First-principles data

SrAs (Immm, orthorhombic), (100)-oriented surface, film 6.9 angstroms in thickness / DFT-PBEsol / surface energy: 0.70 J/m2
YRuSi (P4/nmm, tetragonal), (100)-oriented surface, film 6.2 angstroms in thickness / PET-OMAD-S (machine-learned potential) / surface energy: 1.75 J/m2
WPd4Au (Pmmm), (110) surface, 9.1 Å film / DFT-PBEsol / surface energy: 1.76 J/m2
BeHg2Te3 (Cmc2_1, orthorhombic), (100)-oriented surface, film 19.6 angstroms in thickness / DFT (LDA) (remark: doubtful: it includes the strain energy of another functional's geometry) / surface energy: 0.30 J/m2
RuRh2NiAl4 (P4mm, tetragonal), (110)-oriented surface, film 10.5 angstroms in thickness / SG4 (remark: doubtful: it includes the strain energy of another functional's geometry) / surface energy: 2.25 J/m2
CaZnSi (P6_3/mmc, hexagonal), (11-20)-oriented surface, film 6.3 angstroms in thickness / DFT-r2SCAN / surface energy: 1.31 J/m2
HfNi2Te3 (C2/m, monoclinic), (001)-oriented surface, film 7.1 angstroms in thickness / DFT-PBEsol / surface energy: 0.48 J/m2
SrTiN2 (P4/nmm, tetragonal), (100)-oriented surface, film 5.8 angstroms in thickness / DFT-PBEsol / surface energy: 1.39 J/m2
CeCuOTe (P4/nmm, tetragonal), (100)-oriented surface, film 8.1 angstroms in thickness / DFT (LDA) (remark: doubtful: it includes the strain energy of another functional's geometry) / surface energy: 0.81 J/m2
NpAu2Si2 (I4/mmm, tetragonal), (100)-oriented surface, film 8.3 angstroms in thickness / DFT-PBEsol / surface energy: 1.45 J/m2
GaAlSb2 (Pmn2_1, orthorhombic), (100)-oriented surface, film 8.7 angstroms in thickness / DFT-HSE06 / surface energy: 0.51 J/m2
MgSnBi2 (I-42d, tetragonal), (110)-oriented surface, film 14.2 angstroms in thickness / DFT-PBEsol / surface energy: 0.39 J/m2